DFT results

With ωB97M-V//ωB97X-D3(BJ), we obtain for the gas-phase dissociation TiCl3(acac)⁻ → TiCl2(acac)⁻ + Cl (acac: acetylacetonato) (remark: not checked against measurements; far from the other functionals; a ground state's spin is unsure; spin-contaminated) a 0 K dissociation energy of 3.98 eV.

Calculations on removal of a neutral OH fragment from WCl(OH)⁺ in vacuum to leave WCl⁺ with ωB97M-V//ωB97X-D3(BJ) (remark: not checked against measurements) yield a 0 K dissociation energy of 5.48 eV.

With ωB97M-V//ωB97X-D3(BJ), we obtain for the gas-phase release of a singly charged chlorine cation from GeOCl2⁺ to form GeOCl (remark: not checked against measurements) a 0 K dissociation energy of 5.97 eV.

Calculations on the gas-phase dissociation BiPh⁻ → Bi + Ph⁻ with ωB97M-V//ωB97X-D3(BJ) (remark: not checked against measurements) yield a 0 K dissociation energy of 2.56 eV.

Calculations on the fragmentation of gaseous SnF3Cl⁺ to SnF2Cl⁺ and a neutral F atom with ωB97M-V//ωB97X-D3(BJ) (remark: not checked against measurements) yield a 0 K dissociation energy of 1.64 eV.

With ωB97M-V//ωB97X-D3(BJ), we obtain for the fragmentation of gas-phase AlH2(OH)⁺ to OH⁺ and neutral AlH2 (remark: not checked against measurements) a 0 K dissociation energy of 8.15 eV.

Calculations on the gas-phase dissociation ZnMe(SiH3)⁻ → Zn(SiH3)⁻ + CH3 with ωB97M-V//ωB97X-D3(BJ) (remark: not checked against measurements; the ion is at best metastable) yield a 0 K dissociation energy of 1.65 eV.

With ωB97M-V//ωB97X-D3(BJ), we obtain for the gas-phase dissociation TeHBr⁺ → TeH + Br⁺ (remark: not checked against measurements) a 0 K dissociation energy of 4.88 eV.